Calculated properties

HISS gives As on Si's site next to C on O's site in α-quartz SiO2 (P3221) (net spin 0 μB at charge -1 and 1 μB at charge -2, in a metastable form at charge -1) (remark: it has rearranged away from the named sites; one charge is never the lowest (negative U); the pair isn't bound at some charges; this method missed its lab check) a transition level above valence band (-1/-2) of 7.95 eV and a transition level below conduction band (-1/-2) of 1.02 eV.
hybrid DFT (HSE06) predicts that C$_{\mathrm{O}}$ in ordered Hf$_{0.5}$Zr$_{0.5}$O$_{2}$ (Pc) (O site, CN = 1 Hf + 2 Zr, ⟨d⟩ = 2.11 Å, M = 0 μB (q = 0) and 1 μB (q = -1), metastable geometry for q = -1) (remark: one charge is never the lowest (negative U)) has a transition level above valence band (0/-1) of 3.19 eV and a transition level below conduction band (0/-1) of 2.43 eV.